Simulation summary

## C9H7NO4Zn (C2/c), Cl_O center, site 8f at 0.06 0.1 0.57
DFT-HSE06 results
remark: further charges may be stable
transition level above valence band (+1/0): 3.01 eV
transition level below conduction band (+1/0): 1.68 eV

## alpha-quartz SiO2, B_Si–v_O complex
DFT-r2SCAN results
transition level above valence band (+1/0): 3.67 eV
transition level above valence band (0/-1): 4.47 eV

## K2GeSe3 (P-1), H_i center
r2SCAN+rVV10 with HSE06 band edges results
transition level above valence band (+1/-1): 1.48 eV
transition level below conduction band (+1/-1): 1.18 eV

## Ba2OSe (Pmn2_1), Se_i center
DD-RSH-CAM results
remark: further charges may be stable
transition level above valence band (0/-2): 2.40 eV
transition level below conduction band (0/-2): 1.23 eV

## Tb3CuSiSe7 (P63), Co on Cu's site
DD-RSH-CAM results
remark: 4f levels left out
transition level above valence band (+1/0): 2.26 eV
transition level below conduction band (+1/0): 0.29 eV

## luzonite Ga3AlAs4 (P-43m), interstitial H
DD-RSH-CAM results
transition level above valence band (+1/-1): 1.02 eV
transition level below conduction band (+1/-1): 0.82 eV

## BiBO3 (P2_1/c), N_O center, site 4e at 0.26 0.02 0.36
r2SCAN with HSE06 band edges results
transition level above valence band (+1/0): 0.30 eV
transition level below conduction band (+1/0): 4.13 eV
transition level above valence band (0/-1): 1.11 eV
transition level below conduction band (0/-1): 3.32 eV

## 1T-ZrS2, P_S center
DFT-HSE06 results
remark: further charges may be stable
transition level above valence band (+3/-1): 1.07 eV
transition level below conduction band (+3/-1): 0.61 eV

## CsAgHfTe3 (P2_1/m), N_Te center, site 2e at 0.53 0.25 0.87
r2SCAN+rVV10 with HSE06 band edges results
transition level above valence band (0/-1): 0.03 eV
transition level below conduction band (0/-1): 0.74 eV

## SrAg2SiS4 (I222), v_Ag center
DFT-HSE06 results
transition level above valence band (0/-1): 0.04 eV
transition level below conduction band (0/-1): 1.67 eV

## ZnC2O4 (P21/c), N on O's site, site 4e at 0.2 0.2 0.82
DFT-HSE06 results
remark: further charges may be stable
transition level above valence band (0/-1): 1.65 eV
transition level below conduction band (0/-1): 3.54 eV

## minrecordite CaZn(CO3)2, La_Ca center
r2SCAN with HSE06 band edges results
transition level above valence band (+1/-1): 5.06 eV
transition level below conduction band (+1/-1): 1.12 eV